First-principles data

gaseous B(GeH3)Cl2⁻, doublet, anion of: dichloro(germyl)borane by ωB97X-D3(BJ) → boron–germanium distance 2.029 angstrom, B–Cl distance (center to ligand) 1.842 angstrom, θ_Cl-B-Cl 113 °, Cl–B–Ge angle 116 °